{"formula": "K2ZnPt2O6", "sg": "C2/m", "xc": "DFT-r2SCAN", "O 2p orbital occupancy per atom": 5.0, "centre of gravity of the occupied O 2p states with respect to the top of the valence band [eV]": -3.23}
{"formula": "RhPtCuZn", "sg": "No. 216", "xc": "DFT-r2SCAN", "formation energy per atom [eV atom⁻¹]": -0.3}
{"formula": "Pt₆InAs", "sg": "No. 123", "xc": "DFT-r2SCAN", "(ρλ)_max (worst transport axis) [×10⁻¹⁶ Ω m²]": 20.2}
{"formula": "C₁₄H₂₄N₆O₁₂S₂Zn", "sg": "No. 2", "xc": "r²SCAN+rVV10", "C 2p orbital occupancy per atom": 2.3, "centre of gravity of the occupied C 2p states with respect to the top of the valence band [eV]": -6.25, "O 2p orbital occupancy per atom": 4.8, "centre of gravity of the occupied O 2p states with respect to the top of the valence band [eV]": -4.28, "S 3p orbital occupancy per atom": 2.7, "centre of gravity of the occupied S 3p states with respect to the top of the valence band [eV]": -5.31}
{"formula": "Y₂ZnCrO₆", "sg": "No. 2", "xc": "r²SCAN+U", "mean Bader charge on yttrium atoms [e]": 2.24, "mean Bader charge on zinc atoms [e]": 1.38, "mean Bader charge on chromium atoms [e]": 2.07, "mean Bader charge on oxygen atoms [e]": -1.32}
{"formula": "NaSrIrH₆", "sg": "No. 216", "xc": "DFT-r2SCAN", "mean Bader charge on sodium atoms [e]": 0.86, "mean Bader charge on strontium atoms [e]": 1.54, "mean Bader charge on iridium atoms [e]": -0.03, "mean Bader charge on hydrogen atoms [e]": -0.40}
{"formula": "HfPt₉Al₂", "sg": "No. 123", "xc": "DFT-r2SCAN", "electronic density of states N(E_F) with SO coupling [per eV per atom]": 0.50, "cohesive energy with SOC [eV atom⁻¹]": 5.81}
{"formula": "NbMoSe₄", "sg": "No. 187", "xc": "r²SCAN+rVV10", "shear modulus [GPa]": 28.8, "tensile modulus [GPa]": 72.0, "Poisson's ratio (μ)": 0.25, "D_calc [g/cm³]": 6.49, "hydrostatic bulk modulus [GPa]": 38.3, "universal elastic anisotropy index": 4.5}
{"formula": "La₆BiSb₅", "sg": "No. 12", "xc": "DFT-HSE06", "computed band gap with SOC [eV]": 0.00}
{"formula": "Na₃In₂CrO₆", "sg": "No. 12", "xc": "r²SCAN+U", "site-averaged Cr spin moment (incl. induced contributions) [μ_B]": 3}
{"formula": "MgNi2TeO6", "sg": "P21/c", "xc": "r²SCAN+U shifted to the HSE06 gap", "refractive index in the long-wavelength limit": 1.96, "electronic dielectric constant": 3.84, "refractive index at 589 nm": 2.00, "birefringence Δn at long wavelengths": 0.046, "birefringence at 589 nm": 0.050, "Abbe value": 34}
{"formula": "NiIn₂SnTe", "sg": "No. 123", "xc": "r²SCAN+rVV10", "electronic density of states N(E_F) with SO coupling [per eV per atom]": 0.22}
{"formula": "VIr2Pd", "sg": "Ama2", "xc": "DFT-r2SCAN", "mean Bader basin volume V_Bader of V [Å3]": 8.8, "mean Bader basin volume V_Bader of Ir [Å3]": 16.3, "mean Bader basin volume V_Bader of Pd [Å3]": 14.3}
{"formula": "Sr₆Mn₃FeO₁₄", "sg": "No. 38", "xc": "r²SCAN+U", "Fermi-level DOS projected onto Sr 4d orbitals (per eV per Sr atom)": 0.003, "Fermi-level DOS projected onto Mn 3d orbitals (per eV per Mn atom)": 0.030, "Fermi-level DOS projected onto Fe 3d orbitals (per eV per Fe atom)": 0.20, "Fermi-level DOS projected onto O 2p orbitals (per eV per O atom)": 0.061}
{"formula": "Zr₃BN", "sg": "No. 63", "xc": "DFT-r2SCAN", "elastic tensor component C44 [GPa]": 75.2, "elastic tensor component C55 [GPa]": 104, "elastic tensor component C66 [GPa]": 97.5}
{"formula": "CsSrAsCl₆", "sg": "No. 149", "xc": "DFT-HSE06", "computed band gap E_g [eV]": 4.5}
{"formula": "attakolite (CaMnAl₄SiO₃(PO₄)₃(OH)₅)", "xc": "r²SCAN+U", "B/G ratio": 1.60, "speed of longitudinal sound waves [km s⁻¹]": 7.85, "shear wave velocity [km s⁻¹]": 4.58, "Debye sound velocity v_D [km s⁻¹]": 5.08, "Θ_D [K]": 716, "amorphous limit of the lattice thermal conductivity [W/(m K)]": 2.1}
{"formula": "TlIn₂NpBr₆", "sg": "No. 146", "xc": "r²SCAN+rVV10 shifted to the HSE06 gap", "threshold energy for direct absorption of 1 per micrometer [eV]": 3.41, "computed excess of the optical onset over the energy gap [eV]": 0.25, "threshold energy for direct absorption of 10 per micrometer [eV]": 4.44, "direct contribution to the absorption coefficient at 589 nm [per μm]": 0.00, "ideal solar cell efficiency for a 0.5 μm thick absorber with direct absorption only [%]": 1.2}
{"formula": "ScHf", "sg": "No. 166", "xc": "DFT-r2SCAN", "Sc spin moment magnitude (with SOC) [μ_B]": 0.40}
{"formula": "CaNpRh₅P₂", "sg": "No. 123", "xc": "DFT-r2SCAN", "(ρλ)_max (worst transport axis) [×10⁻¹⁶ Ω m²]": 25.2}
{"formula": "CaCuP4O12", "sg": "C2/c", "xc": "DFT-r2SCAN", "hydrostatic bulk modulus [GPa]": 29.7}
{"formula": "Mg4Rh", "sg": "Pbam", "xc": "DFT-r2SCAN", "color coordinate L*": 82, "CIE a*": 0.00, "b* value": 3, "chroma in the CIE L*a*b* colour space": 3}
{"formula": "TiPd₆Tl", "sg": "No. 123", "xc": "DFT-r2SCAN", "reflection dip wavelength λ_dip [nm]": 400, "reflectivity at the bottom of the spectral dip [%]": 62}
{"formula": "MgZn₃Te₄", "sg": "No. 121", "xc": "r²SCAN+rVV10", "m_e* in the ab plane [m₀]": 0.15, "electron effective mass along the c axis [m₀]": 0.16}